SrCuZnGa2 (I-4m2) was studied in DFT-PBEsol, where its lowest optical phonon frequency at Γ (imaginary shown as negative) equals 45.63 cm-1. NiPtPd8Bi2 (C2/m) (at 3 GPa) was studied in DFT-HSE06, where its calculated energy gap equals 0.00 eV. Within DFT-HSE06, LiCdAs (R-3m) is found to have a calculated energy gap of 0.59 eV. Within r²SCAN+rVV10, BeZn3Te4 (R3m) is found to have a volume per atom of 26.7 A^3/atom. Ca2Pd3Au (R-3m) was studied in DFT (LDA), where its density of states N(E) averaged over approximately EF ± 0.2 eV equals 0.471 states/eV per atom. Within DFT (LDA), La2PTe (R-3m) (constrained to the La2AsTe lattice) is found to have a density of states N(E) averaged over approximately EF ± 0.2 eV of 0.402 states/eV per atom and a ⟨vF⟩ of 5.802 10⁵ m/s. Within DFT-PBEsol, Ag2TiS3 (Cc) is found to have a hole effective mass (harmonic mean over directions) of 0.908 m_0, a Hill shear modulus of 9.04 GPa, a Hill-averaged Young's modulus of 25.47 GPa, a highest Gamma-point phonon wavenumber of the calculated cell of 435.4 cm-1, a νH of 0.409 and an aggregate compressional wave velocity VP of 3.569 km/s. Cs2PuBr3Cl3 (P1) was studied in DFT-PBEsol (remark: doubtful: the gap is so narrow that the bands may be inverted), where its electron band mass equals 2.80 m_0.